DFT results

Within scalar-relativistic CCSD(T), the potassium–copper neutral-atom pair in isolation (CM-frame energies, classical scattering off the repulsive wall of the lowest electronic state found) (remark: not checked against measurements) is found to have a transport cross section at 100 eV of 3.20 Å², a transport cross section at 300 eV of 1.88 Å², a transport cross section at 1000 eV of 1.00 Å² and a transport cross section at 3000 eV of 0.492 Å².
an isolated pair of neutral Se and Y atoms (lowest electronic state found, classical scattering by the repulsive part of the potential, by centre-of-mass energy) was studied in scalar-relativistic ωB97M-V (remark: not checked against measurements), where its transport cross section at 100 eV equals 4.73 Å², its transport cross section at 300 eV equals 2.86 Å², its transport cross section at 1000 eV equals 1.50 Å² and its transport cross section at 3000 eV equals 0.795 Å².
Within scalar-relativistic CCSD(T), the nickel–iodine neutral-atom pair in isolation (CM-frame energies, classical scattering off the repulsive wall of the lowest electronic state found) (remark: not checked against measurements) is found to have a transport cross section at 100 eV of 4.32 Å².
Within scalar-relativistic MP2, an isolated pair of neutral P and Ca atoms (lowest electronic state found, classical scattering by the repulsive part of the potential, by centre-of-mass energy) (remark: not checked against measurements) is found to have a transport cross section at 100 eV of 3.36 Å², a transport cross section at 300 eV of 1.92 Å², a transport cross section at 1000 eV of 0.830 Å² and a transport cross section at 3000 eV of 0.361 Å².
Within scalar-relativistic CCSD(T), the molybdenum–indium neutral-atom pair in isolation (CM-frame energies, classical scattering off the repulsive wall of the lowest electronic state found) (remark: not checked against measurements; less sure, as one determinant describes the pair poorly) is found to have a transport cross section at 100 eV of 5.27 Å², a transport cross section at 300 eV of 3.28 Å², a transport cross section at 1000 eV of 1.85 Å² and a transport cross section at 3000 eV of 1.01 Å².
Within scalar-relativistic CCSD(T), the gallium–platinum neutral-atom pair in isolation (CM-frame energies, classical scattering off the repulsive wall of the lowest electronic state found) (remark: not checked against measurements) is found to have a transport cross section at 100 eV of 4.60 Å².
Within scalar-relativistic MP2, the zinc–selenium neutral-atom pair in isolation (CM-frame energies, classical scattering off the repulsive wall of the lowest electronic state found) (remark: not checked against measurements) is found to have a transport cross section at 100 eV of 3.67 Å², a transport cross section at 300 eV of 2.34 Å², a transport cross section at 1000 eV of 1.33 Å² and a transport cross section at 3000 eV of 0.680 Å².
the magnesium–chlorine neutral-atom pair in isolation (CM-frame energies, classical scattering off the repulsive wall of the lowest electronic state found) was studied in scalar-relativistic MP2 (remark: not checked against measurements), where its transport cross section at 100 eV equals 2.87 Å², its transport cross section at 300 eV equals 1.49 Å², its transport cross section at 1000 eV equals 0.686 Å² and its transport cross section at 3000 eV equals 0.275 Å².
Within scalar-relativistic ωB97M-V, the germanium–technetium neutral-atom pair in isolation (CM-frame energies, classical scattering off the repulsive wall of the lowest electronic state found) (remark: not checked against measurements) is found to have a transport cross section at 100 eV of 4.34 Å², a transport cross section at 300 eV of 2.72 Å², a transport cross section at 1000 eV of 1.47 Å² and a transport cross section at 3000 eV of 0.797 Å².
Within scalar-relativistic r2SCAN, the carbon–arsenic neutral-atom pair in isolation (CM-frame energies, classical scattering off the repulsive wall of the lowest electronic state found) (remark: not checked against measurements) is found to have a transport cross section at 100 eV of 2.27 Å², a transport cross section at 300 eV of 1.24 Å², a transport cross section at 1000 eV of 0.575 Å² and a transport cross section at 3000 eV of 0.242 Å².
Within scalar-relativistic CCSD(T), the technetium–barium neutral-atom pair in isolation (CM-frame energies, classical scattering off the repulsive wall of the lowest electronic state found) (remark: not checked against measurements; less sure, as one determinant describes the pair poorly) is found to have a transport cross section at 100 eV of 5.36 Å², a transport cross section at 300 eV of 3.53 Å², a transport cross section at 1000 eV of 1.98 Å² and a transport cross section at 3000 eV of 1.07 Å².
the lithium–beryllium neutral-atom pair in isolation (CM-frame energies, classical scattering off the repulsive wall of the lowest electronic state found) was studied in scalar-relativistic Hartree-Fock (remark: not checked against measurements), where its transport cross section at 100 eV equals 0.689 Å², its transport cross section at 300 eV equals 0.270 Å² and its transport cross section at 1000 eV equals 0.0694 Å².
an isolated pair of neutral H and In atoms (lowest electronic state found, classical scattering by the repulsive part of the potential, by centre-of-mass energy) was studied in scalar-relativistic ωB97M-V (remark: not checked against measurements), where its transport cross section at 100 eV equals 1.11 Å², its transport cross section at 300 eV equals 0.531 Å², its transport cross section at 1000 eV equals 0.196 Å² and its transport cross section at 3000 eV equals 0.0627 Å².
Within scalar-relativistic PBE0, the gallium–gold neutral-atom pair in isolation (CM-frame energies, classical scattering off the repulsive wall of the lowest electronic state found) (remark: not checked against measurements) is found to have a transport cross section at 100 eV of 4.72 Å², a transport cross section at 300 eV of 3.07 Å², a transport cross section at 1000 eV of 1.72 Å² and a transport cross section at 3000 eV of 0.962 Å².
an isolated pair of neutral Zn and Mo atoms (lowest electronic state found, classical scattering by the repulsive part of the potential, by centre-of-mass energy) was studied in scalar-relativistic PBE0 (remark: not checked against measurements), where its transport cross section at 100 eV equals 4.14 Å², its transport cross section at 300 eV equals 2.55 Å², its transport cross section at 1000 eV equals 1.41 Å² and its transport cross section at 3000 eV equals 0.762 Å².
Within scalar-relativistic ωB97M-V, the helium–krypton neutral-atom pair in isolation (CM-frame energies, classical scattering off the repulsive wall of the lowest electronic state found) (remark: the same calculation in r2SCAN missed its lab check on noble gases' repulsion below 80 eV) is found to have a transport cross section at 100 eV of 1.64 Å², a transport cross section at 300 eV of 0.764 Å², a transport cross section at 1000 eV of 0.277 Å² and a transport cross section at 3000 eV of 0.0969 Å².
Within scalar-relativistic ωB97M-V, the strontium–barium neutral-atom pair in isolation (CM-frame energies, classical scattering off the repulsive wall of the lowest electronic state found) (remark: not checked against measurements) is found to have a transport cross section at 100 eV of 6.12 Å², a transport cross section at 300 eV of 3.65 Å², a transport cross section at 1000 eV of 1.91 Å² and a transport cross section at 3000 eV of 1.01 Å².
Within scalar-relativistic ωB97M-V, the phosphorus–iron neutral-atom pair in isolation (CM-frame energies, classical scattering off the repulsive wall of the lowest electronic state found) (remark: not checked against measurements) is found to have a transport cross section at 100 eV of 2.90 Å², a transport cross section at 300 eV of 1.77 Å², a transport cross section at 1000 eV of 0.875 Å² and a transport cross section at 3000 eV of 0.402 Å².
the argon–selenium neutral-atom pair in isolation (CM-frame energies, classical scattering off the repulsive wall of the lowest electronic state found) was studied in scalar-relativistic CCSD(T) (remark: not checked against measurements), where its transport cross section at 100 eV equals 3.93 Å², its transport cross section at 300 eV equals 2.31 Å² and its transport cross section at 1000 eV equals 1.11 Å².
Within scalar-relativistic r2SCAN, the vanadium–antimony neutral-atom pair in isolation (CM-frame energies, classical scattering off the repulsive wall of the lowest electronic state found) (remark: not checked against measurements) is found to have a transport cross section at 100 eV of 4.62 Å², a transport cross section at 300 eV of 2.82 Å², a transport cross section at 1000 eV of 1.45 Å² and a transport cross section at 3000 eV of 0.754 Å².
Within scalar-relativistic ωB97M-V, the manganese–arsenic neutral-atom pair in isolation (CM-frame energies, classical scattering off the repulsive wall of the lowest electronic state found) (remark: not checked against measurements) is found to have a transport cross section at 100 eV of 3.73 Å², a transport cross section at 300 eV of 2.30 Å², a transport cross section at 1000 eV of 1.19 Å² and a transport cross section at 3000 eV of 0.597 Å².
the argon–mercury neutral-atom pair in isolation (CM-frame energies, classical scattering off the repulsive wall of the lowest electronic state found) was studied in scalar-relativistic LDA (remark: not checked against measurements), where its transport cross section at 100 eV equals 4.53 Å², its transport cross section at 300 eV equals 2.77 Å², its transport cross section at 1000 eV equals 1.51 Å² and its transport cross section at 3000 eV equals 0.780 Å².
the germanium–arsenic neutral-atom pair in isolation (CM-frame energies, classical scattering off the repulsive wall of the lowest electronic state found) was studied in scalar-relativistic ωB97M-V (remark: not checked against measurements), where its transport cross section at 100 eV equals 3.80 Å², its transport cross section at 300 eV equals 2.39 Å², its transport cross section at 1000 eV equals 1.35 Å² and its transport cross section at 3000 eV equals 0.694 Å².
the helium–rhodium neutral-atom pair in isolation (CM-frame energies, classical scattering off the repulsive wall of the lowest electronic state found) was studied in scalar-relativistic PBE0 (remark: not checked against measurements), where its transport cross section at 100 eV equals 1.50 Å², its transport cross section at 300 eV equals 0.789 Å², its transport cross section at 1000 eV equals 0.333 Å² and its transport cross section at 3000 eV equals 0.119 Å².